DFT results

DFT-r2SCAN predicts that GaMg₃Pt (P2₁/c) has a resistivity times mean free path along worst axis of 18.6 ×10⁻¹⁶ Ω m². DFT-r2SCAN predicts that Co₄Ga₈Y (I4/mmm) has a resistivity times mean free path along worst axis of 25.1 ×10⁻¹⁶ Ω m². DFT-r2SCAN gives FeHfSi₂ (Pnma) a resistivity times mean free path along worst axis of 197 ×10⁻¹⁶ Ω m². DFT-r2SCAN gives CaCu₄Ni₂ (I4/mmm) a resistivity times mean free path along worst axis of 17.5 ×10⁻¹⁶ Ω m². DFT-r2SCAN gives Au₄BaZn₂ (I4/mmm) a resistivity times mean free path along worst axis of 21.2 ×10⁻¹⁶ Ω m². r2SCAN+rVV10 predicts that AlTe₄Y₅ (I4/m) has a resistivity times mean free path along worst axis of 28.9 ×10⁻¹⁶ Ω m². DFT-r2SCAN gives AgGe₂LaZn (I4̄m2) a resistivity times mean free path along worst axis of 20.7 ×10⁻¹⁶ Ω m². DFT-r2SCAN gives Au₄Ga₂Mg₃ (C2/m) a resistivity times mean free path along worst axis of 13.9 ×10⁻¹⁶ Ω m². DFT-r2SCAN gives InLa₂Pt₄Sn (P3̄m1) a resistivity times mean free path along worst axis of 20.5 ×10⁻¹⁶ Ω m². DFT-r2SCAN gives AgGaY (Imm2) a resistivity times mean free path along worst axis of 29.5 ×10⁻¹⁶ Ω m². DFT-r2SCAN predicts that Zr5Ti (Amm2) has a resistivity times mean free path along worst axis of 25.3 ×10⁻¹⁶ Ω m². DFT-r2SCAN gives Hf₂MgN₆Zr₃ (C2/m) a resistivity times mean free path along worst axis of 16.4 ×10⁻¹⁶ Ω m².